rearranged form of amorphous SiO2 with OH, recoil ejection of Si(OH) from the surface, kick along the outward normal to the group Si(OH) as a whole, which has 3 Si-O bonds to the surface and whose Si lies 1.69 Å below the highest atom, 1.45 nm² cell at 0 K, one trajectory after a recoil of 25.65 eV | r²SCAN molecular dynamics (remark: a learned potential made the glass) | height gain of the Si(OH) after 5.13 fs: 0.53 Å | height gain of the Si(OH) after 10.38 fs: 1.01 Å | height gain of the Si(OH) after 17.06 fs: 1.54 Å | height gain of the Si(OH) after 24.55 fs: 2.04 Å | height gain of the Si(OH) after 33.16 fs: 2.53 Å | height gain of the Si(OH) after 43.54 fs: 3.05 Å
Ru(CH3)Cp(CO)2 adsorbed on Ru(0001) precovered with 7.5 NH per nm², surface cell area 1.59 nm² | RPBE//rev-vdW-DF2 (remark: the same calculation in rev-vdW-DF2 missed its lab check on clean surfaces; it may split as it lands; the layer has a lower arrangement that the search missed) | weakening of adsorption relative to the clean surface (positive if weaker): 1.10 eV
monoclinic HfO2 (space group P21/c), La on Hf's site next to interstitial H, charge +1, C1 symmetry, local vibrational mode: the highest of 2, mainly a stretch of O-H | r²SCAN (remark: rough, as the stretch pulls hard on its neighbours) | harmonic frequency shift on replacing the defect's hydrogen with deuterium: -955.7 cm^-1 | H/D wavenumber ratio in the harmonic approximation on deuteration of the defect: 1.376 | harmonic wavenumber shift Δν for ¹⁸O-for-¹⁶O substitution at one oxygen atom 0.98 Å from the defect's hydrogen: -10.7 cm^-1
clean GaN(10-10) surface, ordered monolayer of the carboxylic acid C12H24O2 (R-COOH → RCOO* + H*, R = undecyl, H* on a surface anion), coverage 3.04 molecules nm⁻², 1 per surface cell | r²SCAN+rVV10 on rev-vdW-DF2 geometries (remark: this kind of calculation missed its lab check; such changes were mostly too negative) | WF shift vs. uncoated substrate (flat-band vacuum-level step): -1.14 eV
SiH2Cl adsorbed on the ScSi (010) face terminated by scandium and silicon (c axis shortest, b axis longest) | rev-vdW-DF2 (remark: some starts fell apart, so it may be short-lived) | nearest-neighbor distance from adsorbate Si to surface Si: 2.88 Å | shortest H–Sc bond length between adsorbate and surface: 2.07 Å | shortest Cl–Sc bond length between adsorbate and surface: 2.86 Å | d_max(Si-H) within the adsorbate: 1.59 Å
OH/H-terminated Si(100)-(2×1) (one of each per dimer, all OH on the same side of the row) after replacement of 0.8 OH per nm² by F, recoil ejection of SiF from the surface, 8.701 eV of recoil energy imparted along the outward normal to the entire SiF moiety, attached via 3 Si–Si bonds with its Si lying 2.11 Å beneath the topmost atom, 1.18 nm² simulation cell, 0 K, single run | r²SCAN molecular dynamics | ΔE_pot at 101.8 fs: 6.80 eV | ΔE_pot at 128.8 fs: 7.02 eV
alpha-Ge, Bi–vacancy pair (E center) (Bi_{Ge}–V_{Ge}), at the measured lattice, charge 0, spin 1/2, about Cs symmetry, nucleus: Ge with 3 Ge at 2.44 to 2.45 Å and 1 Bi at 2.76 Å, 4.58 Å from the atom with the most spin, mean of 2 alike | PBEsol on HSE06 geometries (remark: probably depends on the cell's size; sensitive to the k-mesh) | net spin within the atom's Voronoi cell: 0.025 electrons
monoclinic ZrO2 (space group P21/c), Sc on Zr's site next to Si on Zr's site, charge -1, atom: Sc with 7 O at 2.06 to 2.33 Å, part of the defect | r²SCAN ΔSCF (remark: such values missed their lab check, which had only other elements) | Sc 2p core-level binding energy shift relative to substitutional Sc on the Zr site in charge state -1: -0.01 eV | initial-state Sc 2p binding-energy shift with respect to the Sc_Zr defect with charge -1: -0.03 eV | core-hole screening contribution to the Sc 2p binding-energy shift with respect to substitutional Sc_Zr with charge -1: 0.02 eV
ordered Hf0.5Zr0.5O2 (space group Pc), pair made of a Sr atom occupying a Hf lattice site and H at an interstitial site (Sr_{Hf}–H_{i}), polar orthorhombic phase, Hf and Zr in alternate (001) planes, charge 0, spin 1/2, about C1 symmetry, nucleus: H with 1 O at 0.97 Å, 1 Zr at 2.42 Å, 1 Hf at 2.43 Å and 1 Sr at 2.81 Å, part of the defect, 3.95 Å from the atom with the most spin | HSE06 (remark: this charge is never the stable one) | weakest principal component of the ¹H hyperfine interaction: -0.93 MHz | intermediate-magnitude principal value of the ¹H hyperfine tensor: -1.02 MHz | largest-magnitude eigenvalue of A(¹H): 1.82 MHz
GaN:Mg,Ti (16.7 and 16.7 cat%, respectively), layered hexagonal structure with the layers fixed flat, in-plane lattice fixed to that of wurtzite (0001) at +2% biaxial strain, one Ga32Mg8Ti8N48 special quasirandom structure | HSE06 on r²SCAN+rVV10 geometries (remark: not checked against measurements) | highest occupied eigenvalue with the wurtzite film's set to zero (anion alignment): 0.47 eV | lowest unoccupied level with respect to that of the wurtzite film, using the anions for alignment: -0.27 eV
amorphous InGaZnO4 of low density (4.75 g/cm³), In atom (neighbours O at 2.06, 2.18 and 2.18 Å; nearest metal Ga at 2.97 Å; 3.76 Å from the defect) with the most spin in its sphere at an O vacancy holding one H (charge 0; as H on metal; the missing O was bonded to 1 In, 1 Ga and 1 Zn; nearest metals In at 2.1 Å, Zn at 2.1 Å, Ga at 3.0 Å, Ga at 3.5 Å and Zn at 3.7 Å) | HSE06 on r²SCAN geometries (remark: a learned potential made the glass; this form is never the stable one in HSE06) | spin-up minus spin-down s-electron count in the atomic PAW sphere: 0.256 electrons | α minus β p-electron population in the atom's PAW sphere: 0.101 electrons | d-projected spin population within the atomic PAW sphere: 0.003 electrons
pristine β-Si3N4(10-10), surface N atom (bonded to 2 Si, and to Si of the adsorbate; level with the adsorbate-free surface's top heavy atom) beside reacted SiH2Cl2 (split into ClH2Si (on N) and Cl (on Si)), at a coverage of 0.76/nm² | r²SCAN ΔSCF on r²SCAN+rVV10 geometries (remark: its lab check passed, but had no case like this; other products may be lower) | binding energy Eb of the nitrogen 1s level with respect to the vacuum level of the surface without adsorbates (calibrated to one measured line): 403.17 eV | binding energy offset of the nitrogen 1s photoemission peak from the substrate's own peak: -0.34 eV | initial-state component of the N 1s binding energy shift with respect to the substrate line: -0.48 eV | final-state term of ΔEB(N 1s) relative to the substrate peak: 0.14 eV
a-InGaO (In:Ga = 1:2), Ga atom (neighbours O at 1.84, 1.86, 2.08 and 2.18 Å; H at 1.54 Å; nearest metal Ga at 3.08 Å; 1.54 Å from the defect) at an O vacancy with two H 3.5 and 4.1 Å away (charge 0; as two H on metals; the missing O was bonded to 1 In and 2 Ga; the metals nearest to the vacant site are Ga at 2.0 Å, In at 2.0 Å, Ga at 2.3 Å, In at 3.0 Å and In at 3.5 Å) | HSE06 on r²SCAN geometries (remark: such values missed their lab check; a learned potential made the glass) | ⁷¹Ga C_Q: 30.5 MHz | EFG asymmetry parameter η: 0.21
bare Al(111), ordered monolayer of the carboxylic acid C12H24O2 (R-COOH → RCOO* + ½ H2, R = undecyl), 3.63 molecules per nm², 1 per cell | rev-vdW-DF2 (remark: this kind of calculation missed its lab check; such changes were mostly too negative; a thicker slab binds a little more weakly) | Φ_coated − Φ_uncoated: -1.37 eV
clean In2O3(111) (bixbyite, space group Ia-3), surface O atom (bonded to O and 2 In; 0.2 Å below the adsorbate-free surface's top heavy atom) beside reacted F2 (split into 2 × F (on In)), at a coverage of 0.56/nm² | r²SCAN+rVV10 (remark: other products may be lower) | d(O–O): 1.51 Å | shortest O–In bond length: 2.13 Å | O-In bond length (max): 2.42 Å